First-principles data

Q: What does DFT-LDA give for a Te dopant on a Se site (TeSe) (site 1 of 2) in 4Hb-TaSe$_2$ (#194) (sublattice concentration 1/24) (remark: doubtful: it includes the strain energy of another functional's geometry)?
A: The ΔE$_{sub}$ is 0.74 eV.

Task: estimate the MACE-MPA-0 (machine-learned potential) result for the (100) surface of Sc2ZrIn (I-4m2) (4.3 Å film).
Answer: specific surface energy 1.10 J m⁻²